Simulation summary

According to scalar-relativistic ωB97M-V, an isolated neutral Sc–Os atom pair (lowest-lying state found, measured from the free-atom dissociation limit) (remark: not checked against measurements) has an interaction energy ΔE_int at 0.3 Å of 9009.5 eV, an interaction energy ΔE_int at 0.35 Å of 6027.4 eV, an interaction energy ΔE_int at 0.4 Å of 4132.3 eV, an interaction energy ΔE_int at 0.45 Å of 2895.9 eV, an interaction energy ΔE_int at 0.5 Å of 2081.3 eV and an interaction energy ΔE_int at 0.6 Å of 1145.8 eV.
According to scalar-relativistic r2SCAN, an isolated neutral B–F atom pair (lowest-lying state found, measured from the free-atom dissociation limit) (remark: not checked against measurements) has an interaction energy ΔE_int at 0.25 Å of 702.9 eV, an interaction energy ΔE_int at 0.3 Å of 480.6 eV, an interaction energy ΔE_int at 0.35 Å of 348.8 eV, an interaction energy ΔE_int at 0.4 Å of 260.5 eV, an interaction energy ΔE_int at 0.45 Å of 192.4 eV and an interaction energy ΔE_int at 0.5 Å of 139.3 eV.
According to scalar-relativistic r2SCAN, an isolated neutral Mg–I atom pair (lowest-lying state found, measured from the free-atom dissociation limit) (remark: not checked against measurements) has an interaction energy ΔE_int at 1.1 Å of 74.87 eV, an interaction energy ΔE_int at 1.2 Å of 51.57 eV, an interaction energy ΔE_int at 1.3 Å of 36.10 eV, an interaction energy ΔE_int at 1.4 Å of 25.27 eV, an interaction energy ΔE_int at 1.5 Å of 17.38 eV and an interaction energy ΔE_int at 1.6 Å of 11.54 eV.
At the scalar-relativistic PBE0 level, an isolated pair of neutral Cu and Sb atoms (lowest electronic state found, relative to the separate atoms) (remark: not checked against measurements) shows an interaction energy ΔE_int at 0.3 Å of 9114.6 eV, an interaction energy ΔE_int at 0.35 Å of 6117.4 eV, an interaction energy ΔE_int at 0.4 Å of 4288.4 eV, an interaction energy ΔE_int at 0.45 Å of 3066.7 eV, an interaction energy ΔE_int at 0.5 Å of 2181.8 eV and an interaction energy ΔE_int at 0.6 Å of 1170.2 eV.
At the scalar-relativistic ωB97M-V level, an isolated neutral Sc–Rb atom pair (lowest-lying state found, measured from the free-atom dissociation limit) (remark: not checked against measurements) shows an interaction energy ΔE_int at 0.6 Å of 792.7 eV, an interaction energy ΔE_int at 0.7 Å of 496.5 eV, an interaction energy ΔE_int at 0.8 Å of 320.1 eV, an interaction energy ΔE_int at 0.9 Å of 208.7 eV, an interaction energy ΔE_int at 1 Å of 137.9 eV and an interaction energy ΔE_int at 1.1 Å of 94.28 eV.
According to scalar-relativistic CCSD(T), an isolated neutral Nb–Ru atom pair (lowest-lying state found, measured from the free-atom dissociation limit) (remark: not checked against measurements; less sure, as one determinant describes the pair poorly) has an interaction energy ΔE_int at 1.8 Å of -4.232 eV and an interaction energy ΔE_int at 2 Å of -4.997 eV.
At the scalar-relativistic CCSD(T) level, an isolated pair of neutral Ni and Cd atoms (lowest electronic state found, relative to the separate atoms) (remark: not checked against measurements) shows an interaction energy ΔE_int at 1.8 Å of 4.159 eV, an interaction energy ΔE_int at 2 Å of 1.277 eV, an interaction energy ΔE_int at 2.2 Å of 0.145 eV and an interaction energy ΔE_int at 2.4 Å of -0.220 eV.
At the scalar-relativistic Hartree-Fock level, an isolated neutral As–Pt atom pair (lowest-lying state found, measured from the free-atom dissociation limit) (remark: not checked against measurements) shows an interaction energy ΔE_int at 0.8 Å of 535.3 eV, an interaction energy ΔE_int at 0.9 Å of 331.1 eV and an interaction energy ΔE_int at 1 Å of 208.1 eV.
At the scalar-relativistic LDA level, an isolated neutral Cl–K atom pair (lowest-lying state found, measured from the free-atom dissociation limit) (remark: not checked against measurements) shows an interaction energy ΔE_int at 0.45 Å of 1011.5 eV, an interaction energy ΔE_int at 0.5 Å of 763.1 eV, an interaction energy ΔE_int at 0.6 Å of 466.8 eV, an interaction energy ΔE_int at 0.7 Å of 307.6 eV, an interaction energy ΔE_int at 0.8 Å of 203.0 eV and an interaction energy ΔE_int at 0.9 Å of 130.9 eV.
According to scalar-relativistic ωB97M-V, an isolated pair of neutral Be and Xe atoms (lowest electronic state found, relative to the separate atoms) (remark: not checked against measurements) has an interaction energy ΔE_int at 0.9 Å of 86.05 eV, an interaction energy ΔE_int at 1 Å of 60.54 eV, an interaction energy ΔE_int at 1.1 Å of 42.91 eV, an interaction energy ΔE_int at 1.2 Å of 30.41 eV, an interaction energy ΔE_int at 1.3 Å of 21.53 eV and an interaction energy ΔE_int at 1.4 Å of 15.29 eV.
At the scalar-relativistic Hartree-Fock level, an isolated neutral Be–Te atom pair (lowest-lying state found, measured from the free-atom dissociation limit) (remark: not checked against measurements) shows an interaction energy ΔE_int at 0.125 Å of 9503.3 eV, an interaction energy ΔE_int at 0.15 Å of 6943.7 eV, an interaction energy ΔE_int at 0.2 Å of 4106.4 eV, an interaction energy ΔE_int at 0.25 Å of 2595.3 eV, an interaction energy ΔE_int at 0.3 Å of 1714.8 eV and an interaction energy ΔE_int at 0.35 Å of 1185.4 eV.
According to scalar-relativistic ωB97M-V, an isolated neutral Be–Mn atom pair (lowest-lying state found, measured from the free-atom dissociation limit) (remark: not checked against measurements) has an interaction energy ΔE_int at 0.8 Å of 48.47 eV, an interaction energy ΔE_int at 0.9 Å of 29.28 eV, an interaction energy ΔE_int at 1 Å of 18.40 eV, an interaction energy ΔE_int at 1.1 Å of 12.11 eV, an interaction energy ΔE_int at 1.2 Å of 8.358 eV and an interaction energy ΔE_int at 1.3 Å of 5.996 eV.
According to scalar-relativistic Hartree-Fock, an isolated pair of neutral I and Os atoms (lowest electronic state found, relative to the separate atoms) (remark: not checked against measurements) has an interaction energy ΔE_int at 0.9 Å of 514.4 eV, an interaction energy ΔE_int at 1 Å of 329.5 eV and an interaction energy ΔE_int at 1.1 Å of 214.4 eV.
According to scalar-relativistic LDA, an isolated neutral Fe–In atom pair (lowest-lying state found, measured from the free-atom dissociation limit) (remark: not checked against measurements) has an interaction energy ΔE_int at 0.7 Å of 594.7 eV, an interaction energy ΔE_int at 0.8 Å of 358.4 eV, an interaction energy ΔE_int at 0.9 Å of 227.3 eV, an interaction energy ΔE_int at 1 Å of 147.0 eV, an interaction energy ΔE_int at 1.1 Å of 95.27 eV and an interaction energy ΔE_int at 1.2 Å of 60.80 eV.
At the scalar-relativistic ωB97M-V level, an isolated neutral Ar–Kr atom pair (lowest-lying state found, measured from the free-atom dissociation limit) (remark: the same calculation in r2SCAN missed its lab check on noble gases' repulsion below 80 eV) shows an interaction energy ΔE_int at 0.2 Å of 11821.6 eV, an interaction energy ΔE_int at 0.25 Å of 7232.2 eV, an interaction energy ΔE_int at 0.3 Å of 4715.0 eV, an interaction energy ΔE_int at 0.35 Å of 3257.0 eV, an interaction energy ΔE_int at 0.4 Å of 2354.3 eV and an interaction energy ΔE_int at 0.45 Å of 1716.2 eV.
According to scalar-relativistic CCSD(T), an isolated neutral Mo–Cd atom pair (lowest-lying state found, measured from the free-atom dissociation limit) (remark: not checked against measurements) has an interaction energy ΔE_int at 0.4 Å of 5557.5 eV, an interaction energy ΔE_int at 0.45 Å of 3953.0 eV, an interaction energy ΔE_int at 0.5 Å of 2912.0 eV, an interaction energy ΔE_int at 0.6 Å of 1675.2 eV, an interaction energy ΔE_int at 0.7 Å of 985.2 eV and an interaction energy ΔE_int at 0.8 Å of 577.3 eV.
According to scalar-relativistic ωB97M-V, an isolated neutral Sr–Cs atom pair (lowest-lying state found, measured from the free-atom dissociation limit) (remark: not checked against measurements) has an interaction energy ΔE_int at 1.4 Å of 72.38 eV, an interaction energy ΔE_int at 1.5 Å of 52.91 eV, an interaction energy ΔE_int at 1.6 Å of 38.63 eV, an interaction energy ΔE_int at 1.8 Å of 21.25 eV, an interaction energy ΔE_int at 2 Å of 12.03 eV and an interaction energy ΔE_int at 2.2 Å of 7.020 eV.
At the scalar-relativistic CCSD(T) level, an isolated neutral K–Au atom pair (lowest-lying state found, measured from the free-atom dissociation limit) (remark: not checked against measurements) shows an interaction energy ΔE_int at 1.6 Å of 11.89 eV, an interaction energy ΔE_int at 1.8 Å of 4.463 eV, an interaction energy ΔE_int at 2 Å of 0.849 eV, an interaction energy ΔE_int at 2.2 Å of -1.024 eV and an interaction energy ΔE_int at 2.4 Å of -1.997 eV.
At the scalar-relativistic LDA level, an isolated neutral Li–Re atom pair (lowest-lying state found, measured from the free-atom dissociation limit) (remark: not checked against measurements; lacks spin-orbit coupling, which matters here) shows an interaction energy ΔE_int at 0.7 Å of 120.2 eV, an interaction energy ΔE_int at 0.8 Å of 72.48 eV, an interaction energy ΔE_int at 0.9 Å of 43.99 eV, an interaction energy ΔE_int at 1 Å of 26.77 eV, an interaction energy ΔE_int at 1.1 Å of 16.42 eV and an interaction energy ΔE_int at 1.2 Å of 10.28 eV.
According to scalar-relativistic Hartree-Fock, an isolated neutral In–Xe atom pair (lowest-lying state found, measured from the free-atom dissociation limit) (remark: not checked against measurements) has an interaction energy ΔE_int at 2.4 Å of 3.025 eV, an interaction energy ΔE_int at 2.6 Å of 1.755 eV, an interaction energy ΔE_int at 2.8 Å of 1.034 eV, an interaction energy ΔE_int at 3 Å of 0.614 eV, an interaction energy ΔE_int at 3.25 Å of 0.321 eV and an interaction energy ΔE_int at 3.5 Å of 0.167 eV.
According to scalar-relativistic r2SCAN, an isolated neutral Li–Pb atom pair (lowest-lying state found, measured from the free-atom dissociation limit) (remark: not checked against measurements) has an interaction energy ΔE_int at 0.4 Å of 797.0 eV, an interaction energy ΔE_int at 0.45 Å of 578.0 eV, an interaction energy ΔE_int at 0.5 Å of 429.8 eV and an interaction energy ΔE_int at 0.6 Å of 253.3 eV.
At the scalar-relativistic CCSD(T) level, an isolated neutral Nb–Cs atom pair (lowest-lying state found, measured from the free-atom dissociation limit) (remark: not checked against measurements) shows an interaction energy ΔE_int at 1.4 Å of 60.45 eV, an interaction energy ΔE_int at 1.5 Å of 40.80 eV, an interaction energy ΔE_int at 1.6 Å of 27.50 eV, an interaction energy ΔE_int at 1.8 Å of 12.19 eV and an interaction energy ΔE_int at 2.6 Å of -0.153 eV.
At the scalar-relativistic MP2 level, an isolated neutral Pd–Te atom pair (lowest-lying state found, measured from the free-atom dissociation limit) (remark: not checked against measurements) shows an interaction energy ΔE_int at 1 Å of 268.9 eV, an interaction energy ΔE_int at 1.1 Å of 172.7 eV, an interaction energy ΔE_int at 1.2 Å of 110.0 eV, an interaction energy ΔE_int at 1.3 Å of 69.54 eV, an interaction energy ΔE_int at 1.4 Å of 43.01 eV and an interaction energy ΔE_int at 1.5 Å of 26.05 eV.
According to scalar-relativistic CCSD(T), an isolated pair of neutral S and Pb atoms (lowest electronic state found, relative to the separate atoms) (remark: not checked against measurements; lacks spin-orbit coupling, which matters here) has an interaction energy ΔE_int at 1.6 Å of 9.014 eV, an interaction energy ΔE_int at 1.8 Å of 0.378 eV, an interaction energy ΔE_int at 2 Å of -3.273 eV and an interaction energy ΔE_int at 2.2 Å of -4.460 eV.
At the scalar-relativistic MP2 level, an isolated neutral Mg–Co atom pair (lowest-lying state found, measured from the free-atom dissociation limit) (remark: not checked against measurements) shows an interaction energy ΔE_int at 0.45 Å of 876.1 eV, an interaction energy ΔE_int at 0.5 Å of 642.1 eV, an interaction energy ΔE_int at 0.6 Å of 368.6 eV, an interaction energy ΔE_int at 0.7 Å of 226.5 eV, an interaction energy ΔE_int at 0.8 Å of 140.4 eV and an interaction energy ΔE_int at 0.9 Å of 85.34 eV.
According to scalar-relativistic ωB97M-V, an isolated pair of neutral Mn and Ba atoms (lowest electronic state found, relative to the separate atoms) (remark: not checked against measurements) has an interaction energy ΔE_int at 0.3 Å of 8592.2 eV, an interaction energy ΔE_int at 0.35 Å of 5802.8 eV, an interaction energy ΔE_int at 0.4 Å of 4074.5 eV, an interaction energy ΔE_int at 0.45 Å of 2912.2 eV, an interaction energy ΔE_int at 0.5 Å of 2081.3 eV and an interaction energy ΔE_int at 0.6 Å of 1121.5 eV.
At the scalar-relativistic LDA level, an isolated pair of neutral Cd and Ir atoms (lowest electronic state found, relative to the separate atoms) (remark: not checked against measurements; lacks spin-orbit coupling, which matters here) shows an interaction energy ΔE_int at 1.8 Å of 6.420 eV, an interaction energy ΔE_int at 2 Å of 1.015 eV, an interaction energy ΔE_int at 2.2 Å of -0.968 eV and an interaction energy ΔE_int at 2.4 Å of -1.433 eV.
At the scalar-relativistic LDA level, an isolated pair of neutral Cu and Xe atoms (lowest electronic state found, relative to the separate atoms) (remark: not checked against measurements) shows an interaction energy ΔE_int at 2.2 Å of 0.074 eV, an interaction energy ΔE_int at 2.4 Å of -0.266 eV and an interaction energy ΔE_int at 2.6 Å of -0.332 eV.
At the scalar-relativistic PBE0 level, an isolated pair of neutral He and Xe atoms (lowest electronic state found, relative to the separate atoms) (remark: the same calculation in r2SCAN missed its lab check on noble gases' repulsion below 80 eV) shows an interaction energy ΔE_int at 1.4 Å of 9.979 eV, an interaction energy ΔE_int at 1.5 Å of 7.464 eV, an interaction energy ΔE_int at 1.6 Å of 5.555 eV, an interaction energy ΔE_int at 1.8 Å of 3.018 eV, an interaction energy ΔE_int at 2 Å of 1.598 eV and an interaction energy ΔE_int at 2.2 Å of 0.826 eV.
According to scalar-relativistic CCSD(T), an isolated neutral He–In atom pair (lowest-lying state found, measured from the free-atom dissociation limit) (remark: not checked against measurements) has an interaction energy ΔE_int at 0.07 Å of 11401.3 eV, an interaction energy ΔE_int at 0.1 Å of 6611.3 eV, an interaction energy ΔE_int at 0.125 Å of 4561.6 eV, an interaction energy ΔE_int at 0.15 Å of 3317.9 eV, an interaction energy ΔE_int at 0.2 Å of 1970.2 eV and an interaction energy ΔE_int at 0.25 Å of 1280.3 eV.
According to scalar-relativistic ωB97M-V, an isolated neutral Ar–Ni atom pair (lowest-lying state found, measured from the free-atom dissociation limit) (remark: not checked against measurements) has an interaction energy ΔE_int at 0.5 Å of 968.6 eV, an interaction energy ΔE_int at 0.6 Å of 528.9 eV, an interaction energy ΔE_int at 0.7 Å of 288.6 eV, an interaction energy ΔE_int at 0.8 Å of 166.0 eV, an interaction energy ΔE_int at 0.9 Å of 100.9 eV and an interaction energy ΔE_int at 1 Å of 63.77 eV.
According to scalar-relativistic MP2, an isolated neutral H–Se atom pair (lowest-lying state found, measured from the free-atom dissociation limit) (remark: not checked against measurements) has an interaction energy ΔE_int at 0.05 Å of 6614.8 eV, an interaction energy ΔE_int at 0.07 Å of 4147.7 eV, an interaction energy ΔE_int at 0.1 Å of 2435.8 eV, an interaction energy ΔE_int at 0.125 Å of 1702.0 eV, an interaction energy ΔE_int at 0.15 Å of 1241.5 eV and an interaction energy ΔE_int at 0.2 Å of 712.2 eV.